{"compound": "arsenic-selenium glass (40 at.% As and 60 at.% Se)", "system": "electrons trapped by the film itself, avg. over sites", "method": "DFT-HSE06", "remark": "this method missed its lab check; a learned potential made the glass", "effective correlation energy U for charge state -1 [eV]": -0.43}
{"compound": "InSiOx glass (In:Si = 93:7)", "method": "r2SCAN+rVV10", "remark": "a learned potential made the glass; this method failed its lab check; its conductivities tend to be low", "κAF at 600 K [W/(m K)]": 0.833}